Simulation summary

[DFT (PBEsol)] HfZr2Ti2N5 (Immm): mean distance from Ti to its 6 nearest neighbours = 2.191 Å